DFT results

1. InGa3AsSb3 (R3m), biaxial ε∥ = -4.5%, (0001) plane: r2SCAN lowest optical phonon at the zone centre (negative if imaginary) 30.00 cm⁻¹